Simulation summary

MACE-MPA-0 (machine-learned potential) gives SnC3Si [R3m] (at 8 GPa) a V/N of 11.3 Å³ per atom. LDA predicts that In2Ca [P63/mmc] has a near-Fermi-level density of states (DOS, window half-width ≈ 0.2 eV) of 0.174 states/eV per atom. PBEsol predicts that V2KO5 [Pmmn] has an arithmetic mean of the Voigt and Reuss shear moduli of 29.24 GPa, an E_Hill of 71.63 GPa, a highest spin moment of any atom of 0.358 Bohr magnetons, a Poisson's ratio (Hill) of 0.225, a speed of sound (longitudinal, polycrystalline) of 5.065 km s⁻¹ and a polycrystalline transverse sound velocity of 3.019 km s⁻¹. PBEsol gives BST50 [Fm-3m] (+3% strain along the [111] axis, no transverse cell relaxation) an E(ε) − E(0) of 11.12 meV/atom and a stress along the uniaxial loading direction (positive for tension) of 9.509 GPa. LDA gives 3R-MoSSe [R3m] (at p = 1 GPa) a V/N of 17.8 Å³ per atom. PBEsol predicts that NiRhCo2P2 [P-62m] has a total magnetic moment per atom of 0.13 μB/atom. rev-vdW-DF2 gives Cu2ClI [Amm2] an enthalpy of formation of -0.19 eV/atom. GFN1-xTB (tight binding) predicts that PbGeSi4N8 [I-4] has a K0 of 161 GPa.